First-principles data

When bis(ethylcyclopentadienyl)ruthenium adsorbed on a full inhibitor layer of (dimethylamino)trimethylsilane (bound by SiMe3(NMe2) → SiMe3(NMe2)*; 0.9 per nm²) on amorphous Al2O3 with 7.2 F per nm² (1.11 nm² cell) is calculated with transition-state theory on r2SCAN+rVV10 (remark: not checked against measurements; crowded by its periodic images; one patch of a glass that a learned potential made; the slab has a lower form; with estimated vibrations), the Arrhenius activation energy of molecular desorption (250 °C) is 0.93 eV, the log10 of the prefactor of molecular desorption in s⁻¹ (250 °C) is 18.2, the log10 of the rate constant of molecular desorption in s⁻¹ (150 °C) is 7.1, the log10 of the rate constant of molecular desorption in s⁻¹ (250 °C) is 9.3 and the log10 of the rate constant of molecular desorption in s⁻¹ (350 °C) is 10.7.